Computed values

Task: estimate the HSE06 result for HgLi2SiSSe3 (P1, triclinic) (P1 ordering, 50% unlike pairs).
Answer: total energy with respect to the Cm configuration with 67% unlike-atom pairs 8.298 meV per atom

Q: What does HSE06 give for HgCu2SiSeTe3 (P1, triclinic) (remark: doubtful: it includes the strain energy of another functional's geometry)?
A: The total energy with respect to the Cm configuration with 67% unlike-atom pairs is 17.49 meV per atom.

Task: estimate the r²SCAN-L result for SnCdCu2S3Se (Cm, monoclinic) (Cm ordering, 50% unlike pairs) (remark: doubtful: it includes the strain energy of another functional's geometry).
Answer: total energy with respect to the Cm configuration with 67% unlike-atom pairs 73.69 meV per atom

Task: estimate the r²SCAN+D3(BJ) result for Nb2TaSe6H3 (Cc, monoclinic).
Answer: total energy with respect to the Cm configuration with 67% unlike-atom pairs 0.000 meV per atom

Q: What does SCAN give for Cs3PSeS2 (Cm, monoclinic) (Cm ordering, 33% unlike pairs) (remark: doubtful: it includes the strain energy of another functional's geometry)?
A: The total energy with respect to the Cm configuration with 67% unlike-atom pairs is 0.093 meV per atom.

Task: estimate the AM05 result for ZnCu2SiSSe3 (Cc, monoclinic) (remark: doubtful: it includes the strain energy of another functional's geometry).
Answer: total energy with respect to the Cm configuration with 67% unlike-atom pairs 3.427 meV per atom